| formula | case | method | remark | result |
|---|---|---|---|---|
| second transition state in the aqueous cleavage of the Si-H bond of Si(OSiH3)3-H (a cluster model of silicon's native oxide) by water | 3 further explicit waters, in pure water, associative path; at this point: Si-H breaks and H transfer | B3LYP-D4/C-PCM | - | internuclear distance of the scissile Si–H bond to the leaving group 1.725 Å; magnitude of the imaginary vibrational frequency 681 cm-1 |
| the transition state of the gas-phase oxidative addition IrCl(CO)3 + SiH4 → IrH(SiH3)Cl(CO)3 | singlet path | ωB97X-D3(BJ) | - | length of the Si-H bond being cleaved 1.53 Å; Si-H Mayer bond order (breaking bond) 0.82; forming Ir–Si bond length 2.99 Å; Ir–Si Mayer bond order (forming bond) 0.13; forming Ir–H bond length 1.97 Å; Ir–H Mayer bond order (forming bond) 0.11 |
| MoBr4 + SiH4 → MoH(SiH3)Br4 (gas phase, oxidative addition) | - | ωB97X-D3(BJ) | a species has a lower, rearranged form | Si···H separation in the product after cleavage of this bond 2.16 Å; MBO of the broken Si–H bond in the product 0.08; length of the newly formed Mo–Si bond in the product 2.53 Å; Mayer bond order of the product's new molybdenum–silicon bond 0.82; length of the newly formed Mo–H bond in the product 1.62 Å; Mayer bond order of the product's new molybdenum–hydrogen bond 0.81 |
| second transition state in the aqueous cleavage of the Si-H bond of Si(OH)-H on an edge of a ten-atom cage cut from silicon and capped with H, as on a (100) face (a cluster model of silicon) by HF2⁻ | 3 further explicit waters, etchant at 1 mol/L, associative path; at this point: Si-H breaks and 2 H transfers | B3LYP-D4/C-PCM | - | internuclear distance of the scissile Si–H bond to the leaving group 1.828 Å; magnitude of the imaginary vibrational frequency 868 cm-1 |
| gaseous SiH2Ph⁺ | singlet, cation of: dihydrido(phenyl)silicon | ωB97X-D3(BJ) | - | Si–H distance (center to ligand) 1.472 Å; Si–C distance (center to ligand) 1.766 Å; angle C-Si-H 121 deg; H–Si–H interatomic angle 118 deg |
| TS of the ligand exchange SiH(CH3)3(g) + Zn(C2H5)2(g) → Si(CH2CH3)(CH3)3(g) + ZnH(C2H5)(g) | singlet-state reaction | ωB97X-D3(BJ) | - | length of the Si-H bond being cleaved 1.80 Å; Si-H Mayer bond order (breaking bond) 0.33; length of the Zn-C bond being cleaved 2.15 Å; Zn-C Mayer bond order (breaking bond) 0.45; forming Si–C bond length 2.30 Å; Si–C Mayer bond order (forming bond) 0.51 |
| the second transition state in the aqueous cleavage of the Si-H bond of Si(SiH3)(OH)2-H (a cluster model of silicon) by F⁻ | 3 further explicit waters, etchant at 1 mol/L, associative path; at this point: Si-H breaks | B3LYP-D4/C-PCM | - | internuclear distance of the scissile Si–H bond to the leaving group 2.531 Å; magnitude of the imaginary vibrational frequency 209 cm-1 |
| gaseous Si2H5 | name: disilanyl radical | ωB97X-D3(BJ) | - | Si–H distance (center to ligand) 1.486 Å; distance between the Si atoms 2.317 Å; H-Si-H angle (at the central atom) 110 degrees; H-Si-Si angle (at the central atom) 114 degrees |